Computed values

zinc-blende GaAs (F-43m), O on As's site next to Si on Ga's site, charge +2, Cs symmetry
functional: RPBE at r2SCAN's lattice
bond length O-Si (at the defect, 64-site cell, one k-point): 1.656 Å